Computed values

Compound & Space group & Theory & Result \\
\hline
FeCoAl2 & P4/mmm & r2SCAN meta-GGA & atomic volume 11.9 Å³/atom \\
CaRh6Sn6 & Immm & r2SCAN meta-GGA & bulk modulus K 146 GPa \\